Compound  Case  Functional  Remark  Result
non-crystalline In–Ga–Zn oxide with [In]:[Ga]:[Zn] = 2:3:1  O atom (bonded to 2 In and 1 Ga at 1.87 to 2.14 Å), defect-free, quenched sample 2  HSE06 on r2SCAN geometries  such values missed their lab check; a learned potential made the glass  C_Q(¹⁷O) -4.31 MHz
non-crystalline In–Ga–Zn oxide with [In]:[Ga]:[Zn] = 2:1:2  O atom (bonded to 2 Ga and 1 Zn; 2.78 Å from the defect) at interstitial H (charge -1; as a hydroxyl; nearest metals Zn at 2.3 Å, Ga at 2.5 Å, Ga at 2.5 Å, Zn at 2.6 Å and Zn at 2.8 Å)  LAK on r2SCAN geometries  such values missed their lab check; a learned potential made the glass; metals trap two of the electrons, and in HSE06 such forms are almost never as stable as charge +1  C_Q(¹⁷O) 4.94 MHz
a-InGaZnO₄ (low density, 5.24 g/cc)  O atom (bonded to 2 Ga and 1 Zn; 2.76 Å from the defect) at an O vacancy holding one H (charge +1; as H on metal; the missing O was bonded to 1 Ga and 2 Zn; nearest metals Ga at 1.6 Å, Zn at 2.0 Å, Zn at 2.1 Å, Zn at 3.4 Å and Ga at 3.6 Å)  HSE06 on r2SCAN geometries  such values missed their lab check; a learned potential made the glass  C_Q(¹⁷O) 5.56 MHz
In₂O₃ with an amorphous structure  O atom (bonded to 4 In at 2.10 to 2.38 Å), defect-free, quenched sample 4  LAK on r2SCAN geometries  such values missed their lab check; a learned potential made the glass  C_Q(¹⁷O) -1.32 MHz
non-crystalline In–Ga–Zn oxide with [In]:[Ga]:[Zn] = 1:2:1  O atom (bonded to 1 In, 2 Ga and 1 Zn; 2.60 Å from the defect) at interstitial H (charge -1; as H on metal; nearest metals Zn at 1.7 Å, Ga at 1.9 Å, Ga at 2.5 Å, Ga at 2.8 Å and Zn at 3.1 Å)  HSE06 on r2SCAN geometries  such values missed their lab check; a learned potential made the glass; usually not the lowest form at this charge; includes a lasting rearrangement of the glass  C_Q(¹⁷O) 1.29 MHz
amorphous Ga-Zn oxide (Ga:Zn = 1:1)  O atom (bonded to 2 Ga and 1 Zn; 2.53 Å from the defect) at an O vacancy holding one H (charge -1; as H on metal; the missing O was bonded to 2 Ga and 2 Zn; nearest metals Ga at 1.5 Å, Ga at 1.6 Å, Zn at 1.9 Å, Zn at 2.4 Å and Zn at 2.9 Å)  LAK on r2SCAN geometries  such values missed their lab check; a learned potential made the glass; metals trap two of the electrons, and in HSE06 such forms are almost never as stable as charge +1  C_Q(¹⁷O) 5.25 MHz
a-Ga-Zn-O (cation ratio Ga:Zn = 1:2)  O atom (bonded to 4 Zn; 2.81 Å from the defect) at an O vacancy holding one H (charge -1; as H on metal; the missing O was bonded to 1 Ga and 3 Zn; nearest metals Zn at 1.5 Å, Zn at 1.6 Å, Zn at 1.8 Å, Zn at 2.0 Å and Zn at 3.3 Å)  HSE06 on r2SCAN geometries  such values missed their lab check; a learned potential made the glass; metals trap two of the electrons, and in HSE06 such forms are almost never as stable as charge +1  C_Q(¹⁷O) 2.58 MHz
non-crystalline In–Ga–Zn oxide with [In]:[Ga]:[Zn] = 4:2:3  O atom (bonded to 1 In, 1 Ga and 2 Zn; 3.48 Å from the defect) at interstitial H (charge -1; as a hydroxyl; nearest metals Zn at 2.5 Å, In at 2.7 Å, In at 2.7 Å, In at 2.9 Å and Ga at 3.1 Å)  r²SCAN  such values missed their lab check; a learned potential made the glass; it may ionize in a larger cell; metals trap two of the electrons, and in HSE06 such forms are almost never as stable as charge +1  C_Q(¹⁷O) 2.34 MHz; ηQ 0.89
non-crystalline In–Ga–Zn oxide with [In]:[Ga]:[Zn] = 3:1:2  O atom (bonded to 1 Ga and 3 Zn at 1.89 to 2.11 Å), defect-free, quenched sample 6  LAK on r2SCAN geometries  such values missed their lab check; a learned potential made the glass  C_Q(¹⁷O) -1.84 MHz
a-In-Zn-O (cation ratio In:Zn = 1:3)  O atom (neighbours Zn at 1.89 Å (which has 3 O), In at 2.09 Å (4 O), In at 2.13 Å (6 O); 3.0 Å from the defect) at an O vacancy holding one H (charge -1; as H on metal; the missing O was bonded to 1 In and 3 Zn; nearest metals Zn at 2.0 Å, Zn at 2.1 Å, Zn at 2.4 Å, In at 2.5 Å and Zn at 3.1 Å)  LAK on r2SCAN geometries  such values missed their lab check; a learned potential made the glass; it may ionize in a larger cell; metals trap two of the electrons, and in HSE06 such forms are almost never as stable as charge +1; includes a lasting rearrangement of the glass  C_Q(¹⁷O) 4.53 MHz; ηQ 0.75
Ga₂O₃ with an amorphous structure  O atom (bonded to 3 Ga; 3.23 Å from the defect) at interstitial H (charge +1; as a hydroxyl; nearest metals Ga at 2.4 Å, Ga at 2.5 Å, Ga at 2.7 Å, Ga at 3.1 Å and Ga at 3.3 Å)  HSE06 on r2SCAN geometries  such values missed their lab check; a learned potential made the glass; includes a lasting rearrangement of the glass  C_Q(¹⁷O) 6.00 MHz
a-In-Zn-O (cation ratio In:Zn = 1:2)  O atom (of a hydroxyl; neighbours Zn at 2.02 Å (which has 4 O), In at 2.16 Å (5 O), In at 2.34 Å (6 O); H at 1.010 Å; 1.01 Å from the defect) at interstitial H (charge +1; as a hydroxyl; nearest metals Zn at 2.4 Å, Zn at 2.6 Å, Zn at 2.6 Å, In at 2.7 Å and In at 2.8 Å)  LAK on r2SCAN geometries  such values missed their lab check; a learned potential made the glass; the sign means little, as η is near 1  C_Q(¹⁷O) -4.38 MHz; ηQ 0.91
non-crystalline In–Ga–Zn oxide with [In]:[Ga]:[Zn] = 3:2:1  O atom (bonded to 2 In, 1 Ga and 1 Zn; 2.43 Å from the defect) at an O vacancy holding one H (charge -1; as H on metal; the missing O was bonded to 2 In and 2 Ga; nearest metals In at 2.0 Å, In at 2.3 Å, Ga at 2.3 Å, Ga at 2.3 Å and In at 2.9 Å)  HSE06 on r2SCAN geometries  such values missed their lab check; a learned potential made the glass; it may ionize in a larger cell; metals trap two of the electrons, and in HSE06 such forms are almost never as stable as charge +1  C_Q(¹⁷O) -3.15 MHz
amorphous Ga-Zn oxide (Ga:Zn = 1:5)  O atom (bonded to 3 Zn; 2.86 Å from the defect) at an O vacancy holding one H (charge +1; as H on metal; the missing O was bonded to 4 Zn; nearest metals Zn at 1.7 Å, Zn at 2.1 Å, Zn at 2.8 Å, Zn at 3.2 Å and Zn at 3.6 Å)  r²SCAN  such values missed their lab check; a learned potential made the glass; includes a lasting rearrangement of the glass  C_Q(¹⁷O) 4.80 MHz; ηQ 0.39
non-crystalline In–Ga–Zn oxide with [In]:[Ga]:[Zn] = 2:1:1  O atom (bonded to 2 In and 1 Ga; 2.92 Å from the defect) at interstitial H (charge -1; as H on metal; nearest metals Ga at 1.8 Å, In at 2.1 Å, Zn at 2.6 Å, Zn at 2.7 Å and In at 3.0 Å)  r²SCAN  such values missed their lab check; a learned potential made the glass; usually not the lowest form at this charge  C_Q(¹⁷O) 3.92 MHz; ηQ 0.35
amorphous In-Ga-Zn oxide (In:Ga:Zn = 3:1:1)  O atom (bonded to 3 In; 3.72 Å from the defect) at an O vacancy (charge +2; the missing O was bonded to 2 In and 2 Zn; nearest metals In at 2.2 Å, In at 2.3 Å, Zn at 2.4 Å, Zn at 2.8 Å and Zn at 3.0 Å)  LAK on r2SCAN geometries  such values missed their lab check; a learned potential made the glass  C_Q(¹⁷O) 4.78 MHz